First-principles data

- Mo(110), with half a layer of O in threefold hollows (2×1), HfCl4 adsorbed on a full inhibitor layer of aniline (bound by aniline → C6H6N* + ½ H2; 3.9 per nm²), 1.82 nm² cell: r²SCAN+rVV10 nearest-neighbour distance from the molecule's Hf to inhibitor C 2.79 Å, height of the precursor Hf atom above the topmost heavy atom of the undisturbed layer 1.7 Å, net Bader charge of the adsorbed molecule -0.07 e
- Cu(111) (clean surface), HfCl4 adsorbed on a full inhibitor layer of phenylphosphonic acid (bound by PhPO3H2 → PC6H6O3* + ½ H2; 4.7 per nm²), less one molecule per cell,, in-plane cell area 1.48 nm²: r²SCAN+rVV10 (remark: it binds more strongly between the inhibitors) nearest-neighbour distance from the molecule's Hf to inhibitor C 3.13 Å, height of the precursor Hf atom above the topmost heavy atom of the undisturbed layer 1.1 Å, net Bader charge of the adsorbed molecule -0.03 e
- OH-terminated amorphous HfO2 (6.7 OH nm⁻²), tetraisopropoxohafnium adsorbed on a full inhibitor layer of acetic acid (bound by AcOH + OH* → C2H3O2* + H2O; 6.7 per nm²), less one molecule per cell,, in-plane cell area 1.19 nm²: r²SCAN+rVV10 (remark: a better pose may have been missed; crowded by its periodic images; one patch of a glass that a learned potential made) nearest-neighbour distance from the molecule's Hf to inhibitor C 3.71 Å, height of the precursor Hf atom above the topmost heavy atom of the undisturbed layer 2.3 Å, net Bader charge of the adsorbed molecule 0.01 e